Simulation summary

## TaSi$_2$ (space group P6$_2$22, hexagonal), boron at the silicon position
DFT (PBEsol) results
remark: not checked against measurements
formation energy relative to that of B's most stable site (extreme Ta-rich limit, where a native defect costs no energy): 0.00 eV
formation energy relative to that of B's most stable site (extreme Si-rich limit, where a native defect costs no energy): 0.74 eV
formation energy relative to that of B's most stable site (chemical potentials midway between their two extremes): 0.00 eV

## Al$_2$O$_3$, lattice Al atom given an initial recoil energy, corundum structure, PKA coordinated by 6 O, 190-atom supercell at 0 K, recoil direction [0.57 0.43 -1 -0.31], 3° from the direction to a bonded neighbor, impact parameter 0.1 Å with the O atom 1.9 Å ahead, single trajectory, PKA energy 39.1 eV
PBEsol on r²SCAN geometries results
remark: not checked against measurements
energy stored in the relaxed damage: 10.60 eV

## aqueous cleavage of the Si-Si bond of SiH-Si across the dimer of a nine-atom cage cut from Si(100) and capped with H (a cluster model of silicon) by HF, extra explicit H2O: 3, etchant: 1 mol/L, pathway: direct, no adduct
ωB97M-V/SMD//B3LYP-D4 results
remark: this method missed its lab check; the change with temperature is unreliable; rough, as its top isn't a saddle
Gibbs energy barrier at 80 °C (largest rise from the reactants or any minimum reached first): 104.2 kJ/mol
log10 of the Eyring rate per bond in s⁻¹ (80 °C, 1 mol/L of etchant): -2.5

## a free-standing (010) film of 8 cation layers cut from polar orthorhombic (Pca21) ZrO2, polar axis c, in-plane lattice relaxed, with areas as cut, bare
r²SCAN+rVV10 results
remark: not checked against measurements
spacing between cation layers 1 and 2 (counted from the surface, mean of both faces): 2.274 Å
spacing between cation layers 2 and 3 (counted from the surface, mean of both faces): 2.711 Å
spacing between cation layers 3 and 4 (counted from the surface, mean of both faces): 2.346 Å
spacing between cation layers 4 and 5 (counted from the surface, mean of both faces): 2.704 Å

## Zn and Zr co-doped wurtzite GaN (8.33% and 8.33% of cation sites, respectively), cell relaxed to zero stress, single Ga$_{40}$Zn$_4$Zr$_4$N$_{48}$ SQS, all units switched together via the layered hexagonal phase
DFT (PBEsol) results
remark: not checked against measurements
switching barrier: 342.2 meV per formula unit
energy of the reversed state relative to the start, with the dopants left in place: -0.1 meV per formula unit
spontaneous polarization (half the charge switched along c): 126.4 μC/cm²

## Co (space group Fm$\bar{3}$m, cubic), freestanding NW (wire axis ∥ [111], D = 0.56 nm), 14 atoms per unit cell
r²SCAN on rescaled PBEsol geometries results
remark: a lower magnetic state may have been missed
density of states at the Fermi level: 0.808 states/(eV atom)

## 4H-SiC, complex formed by vanadium at the silicon position and silicon on the carbon site, 4H polytype, charge +2, Cs symmetry, local vibrational mode: the highest of 5, mainly a stretch of C-Si
DFT (r2SCAN) results
remark: may lie within the host's longitudinal optical band
harmonic wavenumber: 993 cm-1
harmonic wavenumber (³⁰Si in place of ²⁸Si at the defect's Si): 985 cm-1
harmonic wavenumber (¹³C in place of ¹²C at a C 1.77 Å from the defect's Si): 971 cm-1

## the reactant complex of the gas-phase protolysis NbBr5 + CH3OH → Nb(CH3O)Br4 + HBr, singlet
ωB97M-V//ωB97X-D3(BJ) results
remark: not checked against measurements
enthalpy at 298 K relative to the separated reactants: -77.8 kJ/mol

## ZnO, complex formed by an oxygen monovacancy and nitrogen at the oxygen position, charge 0, spin 1/2, about Cs symmetry, nucleus: O with 4 Zn at 1.95 to 1.99 Å, 1.95 Å from the atom with the most spin, mean of 2 alike
hybrid DFT (HSE06) results
remark: this charge is never the stable one
isotropic ¹⁷O hyperfine coupling a: -24.3 MHz
axial ¹⁷O hyperfine coupling b (A∥ = a + 2b): -4.29 MHz
quadrupole coupling eQVzz/h of ¹⁷O: -0.75 MHz
field-gradient asymmetry η: 0.25
net spin on the atom (in its Voronoi cell): 0.028 electrons
net s spin on the atom (in its PAW sphere): 0.003 electrons

## a shorted capacitor of polar (Pca21) Hf0.5Zr0.5O2 (001) between Ti-ended TiN(111) electrodes, 8 cation planes thick, ordered alloy, rock-salt TiN strained to fit the film, abrupt single-domain model, polarization counted from cubic fluorite, polarized from bottom to top, with one O vacancy between cation planes 1 and 2 from the bottom, on a site that is threefold in the bulk, one per 79 Å², neutral cell, planes counted from the interface that the polarization points away from
r²SCAN+rVV10 results
remark: not checked against measurements; the film became distorted at an interface
defect-induced band shift relative to the Fermi level in cation plane 7: 0.00 eV
defect-induced band shift relative to the Fermi level in cation plane 8: 0.00 eV

## methylated amorphous SiO2 (a model of SiOCH), with 2.8 Si-CH3 and 1.4 OH per nm², reaction O-[C4H12NSi]* + HfCl4 → O-HfCl3* + [C4H12NSi]Cl at a full inhibitor layer of bis(dimethylamino)dimethylsilane (bound by SiMe2(NMe2)2 + H* → SiC4H12N* + C2H7N; 0.7 per nm²), 1.45 nm² cell, gas at 10 Pa
transition-state theory on ωB97M-V//r²SCAN+rVV10 results
remark: not checked against measurements; one patch of a glass that a learned potential made; the slab may have a lower form; with estimated vibrations
log10 of the rate constant of the reaction from the adsorbed state in s⁻¹ (250 °C): -3.1

## amorphous form of Ga$_2$O$_3$, O atom (bonded to 3 Ga; 3.85 Å from the defect) at an O vacancy (charge +2; the missing O was bonded to 4 Ga; nearest metals Ga at 1.9 Å, Ga at 2.1 Å, Ga at 2.4 Å, Ga at 2.6 Å and Ga at 3.1 Å)
DFT (r2SCAN) results
remark: not checked against measurements; a learned potential made the glass; without the cell's charged background, about 0.2 eV higher per unit of positive charge; with the core hole its sign may differ
initial-state O 1s binding-energy shift (relative to its element's mean in the defect-free film): 0.54 eV
initial-state O 1s binding-energy shift (relative to the same atom without the defect): 0.53 eV

## CH$_3$CHCHCCH(ads) → CH$_3$CCHCCH(ads) + H(ads) on the Mo(321) surface
harmonic transition-state theory on r²SCAN+rVV10//rev-vdW-DF2 results
remark: the same calculation in rev-vdW-DF2 missed its lab check on barriers
log10 of the forward rate constant in s⁻¹ (200 °C): 9.6
log10 of the forward rate constant in s⁻¹ (300 °C): 10.3
log10 of the forward rate constant in s⁻¹ (400 °C): 10.8
log10 of the backward rate constant in s⁻¹ (300 °C, per site at unit coverages): 2.9
log10 of the reaction probability per collision from the gas (300 °C): 0.0

## (111)-oriented bixbyite In$_2$O$_3$ with a hydroxylated surface (bridging OH: 3.4 nm⁻²), band of the O-H stretch of OH bonded to three In (3 modes per cell), 1.8 nm² per periodic cell
rev-vdW-DF2 results
remark: not checked against measurements
infrared intensity (per cell, field normal to the surface): 44 km/mol

## bare TiN(100), bis(ethylcyclopentadienyl)ruthenium adsorbed on a full inhibitor layer of butyltrihydroxysilane (bound by Si(nBu)(OH)3 → SiC4H11O3* + ½ H2; 5.6 per nm²), less one molecule per cell,, 1.78 nm² cell
r²SCAN+rVV10 results
remark: not checked against measurements
molecular adsorption energy (negative if bound): -0.66 eV

## GaN (space group P63mc), wurtzite structure, in uniaxial strain normal to (0001), lateral lattice held
DFT (r2SCAN) results
stiffness of the softest long-wavelength acoustic wave (at 12% tensile strain): 62.0 GPa

## B31 NiSi, germanium at the silicon position
RPBE results
remark: not checked against measurements
lowest principal value of the elastic dipole (positive if it expands the crystal): 3.0 eV
middle principal value of the elastic dipole (positive if it expands the crystal): 3.1 eV
highest principal value of the elastic dipole (positive if it expands the crystal): 3.3 eV

## reaction Ti(CH3CH(CH2)CH3)F3* + H* → TiF3* + CH3CH(CH3)CH3* on Al-terminated γ-TiAl(110)
optB88-vdW//rev-vdW-DF2 results
remark: the same calculation in rev-vdW-DF2 missed its lab check; a much lower path may exist
activation barrier from the separately adsorbed reactants: 1.23 eV

## the reaction Ru(CH3)Cp(CO)2* + H* → RuCp(CO)2* + CH4* on Ru(0001)
harmonic transition-state theory on r²SCAN+rVV10//rev-vdW-DF2 results
remark: the same calculation in rev-vdW-DF2 missed its lab check on barriers; the path may rise further; only an estimate, as no saddle converged
log10 of the forward rate constant in s⁻¹ (200 °C, per site at unit coverages): -1.2
log10 of the forward rate constant in s⁻¹ (300 °C, per site at unit coverages): 1.4
log10 of the forward rate constant in s⁻¹ (400 °C, per site at unit coverages): 3.2
log10 of the backward rate constant in s⁻¹ (300 °C, per site at unit coverages): -7.3

## CH$_4$N$_5$⁺ dissolved in water, singlet, protonated at ring N ×2; ligand, in any protonation state: 5-aminotetrazolate
B3LYP-D4/C-PCM with 12 explicit outer waters results
remark: a structure keeps a stray imaginary mode
mean number of hydrogen bonds donated to the outer waters: 3.7
mean number of hydrogen bonds accepted from the outer waters: 1

## H segregant at the N-terminated Mo(110)/WC-type TaN(0001) coincidence interface, 1.05 nm² of interface per solute atom, surface cell ratio 15:14, relative rotation 0.4°, residual TaN strain 1.4% / -0.7%
DFT (r2SCAN) results
remark: not checked against measurements; an idealized interface, with no sites tried inside the TaN
segregation energy from an interstitial site in bulk Mo (negative if bound) (most stable site): -0.83 eV

## Si(001)-2×1 with H background coverage around the reaction site and one As surface atom at the nearest like site not bonded to that site, reaction SiHCl3(g) → SiHCl2* + Cl* (dissociative adsorption) at the two atoms of one dimer (bare Si and bare Si), no hydrogen adsorbed on arsenic, 2.36 nm^2 supercell
RPBE//r²SCAN+rVV10 results
remark: not checked against measurements
adsorption energy before reaction (negative if bound): 0.12 eV
reaction energy (from the separated reactants to the product): -1.59 eV

## perovskite CaTiO3, (110) film clamped to the lattice of SrRuO3, space group Pna21, pseudocubic axes a ≤ b
r²SCAN+rVV10 results
remark: not checked against measurements
lattice constant a: 3.816 Å
lattice constant b: 3.816 Å
lattice constant c: 3.910 Å
volume per formula unit: 56.87 Å³
mean bond angle at the anions that join octahedra: 154.0 degrees
largest deviation of a cell angle from 90°: 2.8 degrees

## gas-phase dissociative electron attachment e⁻ + SnMeCl3 → SnMeCl2⁻ + Cl
CCSD(T)//ωB97X-D3(BJ) results
remark: not checked against measurements
thermochemical threshold energy at 0 K: 0.64 eV

## adsorbed NF$_3$ on Si(111):H with every surface Si site bearing one H, coverage 0.87 per nm², reacted: split into NF2 (on Si) and F (on Si), 1 F-N bond opened
HSE06-D3//r²SCAN+rVV10 results
remark: not checked against measurements; other products may be lower
reactive adsorption energy from the gas (negative if exothermic): -2.23 eV

## isolated W adatom on strained Cu(111) (in-plane ε$_{xx}$ = ε$_{yy}$ = −1.5%)
transition-state theory on PBEsol with r²SCAN+rVV10's prefactor results
remark: not checked against measurements; only a scale, as the barrier is under 3 kT
rate per path of hopping in the easiest direction (25 °C): 3.5e+11 s⁻¹
rate per path of hopping in the easiest direction (100 °C): 4.6e+11 s⁻¹
rate per path of hopping in the easiest direction (250 °C): 6.1e+11 s⁻¹
rate per path of hopping in the easiest direction (400 °C): 7.2e+11 s⁻¹

## AlN(10-10), with one NH2 on each top Al and one H on each top N, after replacing 6.5 NH2 per nm² by F, removal of one surface atom as AlF3(g), 0.93 nm² slab cell
RPBE//r²SCAN+rVV10 results
remark: not checked against measurements; an upper bound
removal energy (at the easiest site found, with any ligands taken from the surface): 6.21 eV

## gas-phase dissociation SeMe(vinyl) → SeMe + C2H3
ωB97M-V//ωB97X-D3(BJ) results
remark: not checked against measurements
bond dissociation energy at 0 K: 3.08 eV

## wurtzite Al0.67Sc0.33N with Y on 8.33% of the cation sites, (0001) film at +3% biaxial strain, one quasi-random Al28Sc16Y4N48 cell, single domain
r²SCAN+rVV10 results
remark: functionals disagree widely
clamped-ion piezoelectric constant e33: -0.24 C/m²
internal-strain part of the piezoelectric constant e33: 4.02 C/m²

## the reaction Ni(Me-amd)2(g) → Ni(s) + HMe-amd(g) + CH3NC(CH3)NCH2(g), HMe-amd: N,N'-dimethylacetamidine, Me-amd: N,N'-dimethylacetamidinate
optB88-vdW//rev-vdW-DF2 results
remark: this method missed its lab check, putting depositions too far uphill
electronic reaction energy: 0.31 eV
reaction free energy with each gas at 1 bar (200 °C): -0.51 eV
reaction free energy with each gas at 1 bar (300 °C): -0.67 eV
reaction free energy with each gas at 1 bar (400 °C): -0.83 eV

## the aqueous cleavage of the Al-O bond of Al(OH)F(H2O)-OAl(OH)2(H2O) (a cluster model of Al2O3) by H3PO4, 3 further explicit waters, etchant at 1 mol/L, a path on which the metal first binds the new group
B3LYP-D4/C-PCM results
remark: this method missed its lab check; the metal has fewer neighbors than in many solids, so may react far more easily than its film; the metal may hold too few waters; ωB97M-V's barriers on metals are below measured ones; forms with a further bridge, which can be much lower, were left out
Gibbs energy rise at 25 °C (between the two points that set ωB97M-V's barrier): 45.2 kJ/mol

## clean Si(001)-2×1, strained by −3.0% in its plane, with its top layer of P, reaction 2 P (top layer) → P2(g) + a dimer vacancy (desorption of a group V dimer) at the two atoms of one dimer (bare P and bare P), in-plane supercell area 2.22 nm²
rev-vdW-DF2//r²SCAN+rVV10 results
remark: not checked against measurements; for the first to leave a perfect terrace
reaction energy (to the separated products): 6.01 eV